formula	symmetry	method	remark	E_mix (ref. SrBa2F6 and SrPb2F6, both P-3m1) [meV per atom]
PbBaSrF6	P3m1, No. 156	DFT (PBE)	doubtful: it includes the strain energy of another functional's geometry	2.024